Simulation summary

Within HSE06, La_Hf-Y_Hf in ferroelectric orthorhombic hafnia (remark: the host may rearrange around La_Hf–Y_Hf(+2)) is found to have a spin magnetic moment in the +2 charge state of 2 Bohr magnetons.
Ca_Y-Ge_Y in cubic yttria was studied in HSE06, where its spin magnetic moment in the +2 charge state equals 2 Bohr magnetons, its spin magnetic moment in the +1 charge state equals 1 Bohr magnetons, its spin magnetic moment in the 0 charge state equals 0 Bohr magnetons and its spin magnetic moment in the -2 charge state equals 0 Bohr magnetons.
Within HSE06, N_O-H_i in zinc(II) oxide is found to have a spin magnetic moment in the +1 charge state of 1 Bohr magnetons and a spin magnetic moment in the 0 charge state of 0 Bohr magnetons.
N_O-Sr_La in hexagonal lanthana (space group P-3m1, no. 164) was studied in HSE06 (remark: the host may rearrange around N_O–Sr_La(+2)), where its spin magnetic moment in the +2 charge state equals 2 Bohr magnetons.
Within HSE06, C on Al's site next to interstitial O in α-Al2O3 (space group R-3c) is found to have a spin magnetic moment in the +2 charge state of 1 Bohr magnetons, a spin magnetic moment in the +1 charge state of 0 Bohr magnetons, a spin magnetic moment in the -1 charge state of 0 Bohr magnetons and a spin magnetic moment in the -3 charge state of 0 Bohr magnetons.
Si_In-Zn_In in c-indium(III) oxide was studied in HSE06, where its spin magnetic moment in the +1 charge state equals 1 Bohr magnetons and its spin magnetic moment in the 0 charge state equals 0 Bohr magnetons.
Within HSE06, Hf_Zr-Ti_Zr in monoclinic zirconium dioxide (space group P21/c, no. 14) is found to have a spin magnetic moment in the +1 charge state of 1 Bohr magnetons, a spin magnetic moment in the 0 charge state of 0 Bohr magnetons, a spin magnetic moment in the -1 charge state of 1 Bohr magnetons and a spin magnetic moment in the -2 charge state of 2 Bohr magnetons.
Al_Si-S_O in α-quartz silicon dioxide (space group P3221, no. 154) was studied in HSE06 (remark: Al_Si–S_O(+3) may not be converged), where its spin magnetic moment in the +3 charge state equals 0 Bohr magnetons.